[HSE06] Mg3RhAg2 (space group P4/mmm): DOS near EF (about ±0.2 eV) = 0.248 states/eV per atom
[WC] BaMgPd2Zn2 (space group P-3m1): DOS near EF (about ±0.2 eV) = 0.409 states/eV per atom
[SCAN] ZrIrCuIn (space group F-43m): DOS near EF (about ±0.2 eV) = 0.652 states/eV per atom, Fermi-surface average of vF = 4.026 10⁵ m/s
[HISS] BaAu (space group P6_3/mmc, no. 194): DOS near EF (about ±0.2 eV) = 0.481 states/eV per atom, Fermi-surface average of vF = 4.811 10⁵ m/s
[HSE03] Co2PdSn4 (space group R-3m, no. 166), under biaxial strain of +1.5% in the (0001) plane: DOS near EF (about ±0.2 eV) = 0.459 states/eV per atom, total energy per atom referenced to zero strain = 5.036 meV per atom, average in-plane normal stress (+ tensile, − compressive) = 2.732 GPa
[SOGGA11] Zr3CN2 (space group Cm, no. 8): DOS near EF (about ±0.2 eV) = 0.465 states/eV per atom
[WC] AlSb (space group P6_3/mmc, no. 194), under biaxial strain of +2% in the (0001) plane: DOS near EF (about ±0.2 eV) = 0.373 states/eV per atom, Fermi-surface average of vF = 8.424 10⁵ m/s
[HISS+SOC] HfSb2 (space group P4/nmm, no. 129), [110]–[001] shear strain: +2.25%: DOS near EF (about ±0.2 eV) = 0.273 states/eV per atom, total energy per atom referenced to zero strain = 0.971 meV per atom, shear stress = 0.638 GPa
[HISS] La4SnSe3 (space group I4/mmm, no. 139), -0.8% strain applied along the [100] axis: DOS near EF (about ±0.2 eV) = 0.328 states/eV per atom, total energy per atom referenced to zero strain = 0.992 meV per atom, tension-positive uniaxial stress = -1.318 GPa
[PBEsol] HfAu2Cu (space group P4/mmm, no. 123), same cell size and shape as TaAu2Cu: DOS near EF (about ±0.2 eV) = 0.531 states/eV per atom
[PBEsol] CaRh2P2 (space group I4/mmm, no. 139): DOS near EF (about ±0.2 eV) = 0.568 states/eV per atom, G_Hill = 80.04 GPa, E_VRH = 204.1 GPa, stiffness matrix element C11 = 240.8 GPa, stiffness matrix element C12 = 93.81 GPa, stiffness matrix element C13 = 108.4 GPa
[LDA] PtRh2Ga (space group Cmmm, no. 65): DOS near EF (about ±0.2 eV) = 0.787 states/eV per atom, Fermi-surface average of vF = 4.612 10⁵ m/s
[LDA] Sc5Co4Fe (space group P4/mmm, no. 123): DOS near EF (about ±0.2 eV) = 0.801 states/eV per atom, spin polarization near the Fermi level = -26.97 %, largest single-site spin moment (m_max) = 1.839 Bohr magnetons
[r²SCAN] Ca2AuSb (space group P4/mmm, no. 123): DOS near EF (about ±0.2 eV) = 0.272 states/eV per atom, Fermi-surface average of vF = 7.209 10⁵ m/s, isotropically averaged Drude plasma energy = 4.018 eV, intraband plasma energy for polarisation parallel to the basal plane = 2.210 eV, ωp ∥ c = 6.217 eV, direction-averaged resistivity scaling figure of merit (ρ0λ) = 24.11 10⁻¹⁶ Ω m²
[r²SCAN] K2BaPtO4 (space group I-4m2, no. 119): DOS near EF (about ±0.2 eV) = 1.360 states/eV per atom
[HSEsol] V5RuGe2 (space group P-4m2, no. 115): DOS near EF (about ±0.2 eV) = 0.371 states/eV per atom